A-lanthanum sesquioxide, nearest-neighbor Y_La–Y_La pair, in its lowest form at each charge; r²SCAN (remark: its two charges lie on unlike sites or axes; one charge would lose its carrier to a band; not checked against measurements); E(+/0) - E_VBM: -0.05 eV; ∂(ε(+1/0) − E_VBM)/∂P: -18 meV/GPa; ∂(E_CBM − ε(+1/0))/∂P: 19 meV/GPa
2H-molybdenum(IV) telluride, K_Mo defect; G0W0@r2SCAN + r2SCAN+rVV10 relaxation energies (remark: a charge may not be stable; not converged with the cell's size; not checked against measurements); E(+/0) - E_VBM: 0.01 eV
antimonselite (diantimony triselenide), Ca_Sb defect, on the 4c site with 6 Se neighbours at a mean 2.95 Å; HSE06 (remark: not checked against measurements); E(+/−) - E_VBM: 0.39 eV; E_CBM - E(+/−): 1.05 eV
Ge4SeS3 in P-1, Pd_i defect, an ordered alloy; DD-RSH-CAM (remark: a lower state may be missing; less sure for a partly filled d or f shell; a charge may not be stable; this method missed its lab check); E(2+/+) - E_VBM: 0.28 eV; E_CBM - E(2+/+): 1.30 eV; E(+/0) - E_VBM: 0.39 eV; E_CBM - E(+/0): 1.18 eV
tetragonal lead(II) titanate, Re_Pb defect; HSE06 (remark: spin-orbit coupling matters here, and is left out; less sure for a partly filled d or f shell; a charge may not be stable; the host's gap is unsure); E(−/2−) - E_VBM: 2.62 eV; E_CBM - E(−/2−): 0.49 eV; E(2−/3−) - E_VBM: 2.67 eV; E_CBM - E(2−/3−): 0.45 eV
InAlP2 in P-4m2, Cd on Al's site; HSE06 (remark: may be too deep; not checked against measurements); E(0/−) - E_VBM: 0.20 eV; E_CBM - E(0/−): 2.06 eV
rutile titanium(IV) oxide in P42/mnm, Ni_Ti defect, net spin 0 μB at charge 0 and 1 μB at charge -1; r²SCAN (remark: the same atoms are lower as another defect; the spin is unsure; depends on the cell's size; the host itself traps this carrier about as well; this method missed its lab check); E(0/−) - E_VBM: 0.30 eV; E_CBM - E(0/−): 1.91 eV
an extra Ir atom in amorphous SiOₓ with x = 1.5, mean over cells' lowest sites; r2SCAN+rVV10 on r2SCAN geometries (remark: not checked against measurements; the glass is a bond-switching model); E(+/0) - E_VBM: 0.93 eV; E(0/−) - E_VBM: 1.66 eV
luzonite AlGa3As4, Mo_i defect, an ordered alloy; G0W0@r2SCAN + r2SCAN relaxation energies (remark: a lower state may be missing; less sure for a partly filled d or f shell; not converged with the cell's size; not checked against measurements); E(+/0) - E_VBM: 0.87 eV
zinc monoxide, nearest-neighbor H_i–N_O pair, net spin 1 μB at charge +1 and 0 μB at charge 0, in a metastable form at charge +1; HISS (remark: this method missed its lab check); E(+/0) - E_VBM: 0.83 eV; E_CBM - E(+/0): 2.63 eV
m-hafnium(IV) oxide, nearest-neighbor W_Hf–Si_Hf pair, net spin 2 μB at charge -2 and 1 μB at charge -3, in a metastable form at charge -2; HSE06 (remark: the pair isn't bound at some charges); E(2−/3−) - E_VBM: 5.45 eV; E_CBM - E(2−/3−): 0.27 eV
elemental silicon, vanadium interstitial adjacent to gold on a lattice site, net spin 1 μB at charge +1 and 2 μB at charge 0; HSE06 (remark: may be a broken-symmetry spin state); E(+/0) - E_VBM: 0.28 eV; E_CBM - E(+/0): 0.86 eV
hafnium zirconate in Pc, nearest-neighbor Ga_Hf–C_O pair, an ordered alloy, in its lowest form at each charge; r²SCAN (remark: not checked against measurements); E(+/3−) - E_VBM: 2.73 eV; ∂(ε(+1/-3) − E_VBM)/∂P: 10 meV/GPa; ∂(E_CBM − ε(+1/-3))/∂P: 3 meV/GPa
4H-carborundum, nearest-neighbor S_C–P_Si pair, in its lowest form at each charge; HSE06 (remark: the pair may not be bound; not checked against measurements); E(3+/2+) - E_VBM: 1.30 eV; ∂(ε(+3/+2) − E_VBM)/∂P: 7 meV/GPa; ∂(E_CBM − ε(+3/+2))/∂P: -4 meV/GPa
corundum-type gallium sesquioxide, Mn_i defect; DD-RSH-CAM (remark: a lower state may be missing; less sure for a partly filled d or f shell; a charge may not be stable; an unsure finite-size correction; the carriers may be the host's own; the host's gap may be too wide; this method missed its lab check); E(7+/4+) - E_VBM: 0.27 eV; E_CBM - E(7+/4+): 5.62 eV
gallium mononitride, nearest-neighbor V_N–P_N pair, net spin 1 μB at charge 0 and 0 μB at charge -1; DD-r2SCAN; E(0/−) - E_VBM: 3.12 eV; E_CBM - E(0/−): 0.57 eV